## (010) Cd2HgSTe2 surface (Imm2), 4.5 Å film
DFT (LDA) results
ionization potential: 5.39 eV

## aluminum arsenide (AlAs), (110) slab, about 8 Å thick
DFT-r2SCAN results
ionization potential: 5.67 eV

## (11-20) ordered In0.5Al0.5As surface (P3m1), 8.3 Å film
MS2 results
ionization potential: 5.44 eV

## ordered PbSe0.5S0.5, atomically thin sheet
DFT-HSE06 results
remark: doubtful
ionization potential: 7.15 eV

## HfPtS2Se2 (Pm), sheet, 2 layers
rev-vdW-DF2 results
remark: doubtful
ionization potential: 5.95 eV

## ordered MoS1.5Se0.5 (C2/m), atomically thin sheet, 2 layers
DFT (LDA) results
ionization potential: 5.69 eV

## (11-20) hexagonal antiperovskite Ba3NSb surface (P63/mmc), 7.6 Å film
DFT-PBE results
ionization potential: 2.42 eV

## (11-20) InGa4As4Sb surface (R3m), 8.3 Å film
HSEsol results
ionization potential: 5.26 eV

## ordered Bi2S1.5Te1.5 (C2/m), atomically thin sheet, 2 layers
DFT (LDA) results
ionization potential: 5.42 eV

## (010) GaAlSe3 surface (Cm), 3.8 Å film
HSE06@PBE results
ionization potential: 5.75 eV

## (010) AlTaN2O surface (Cc), 9.2 Å film
B3LYP results
ionization potential: 5.94 eV

## Ga2O3, (100) film, about 12 Å thick, with Al for the outermost Ga
DFT-HSE06 results
ionization potential: 7.96 eV

## MnC2O6 (P21/c), sheet, 1 layer
r²SCAN+rVV10 results
ionization potential: 8.88 eV

## (10-10) hexagonal gallium phosphide surface, 13.3 Å film
DFT (LDA) results
ionization potential: 5.37 eV
lab value: GaP (F-43m): ionisation energy = 6.01 eV

## tantalum pentoxide (Ta2O5) (Pmmn), (010)-oriented surface, 6.5 Å film
HSE06@PBE results
ionization potential: 6.83 eV

## Ca2NH (P-3m1), (10-10) surface, 6.0 Å film
DFT (LDA) results
ionization potential: 3.82 eV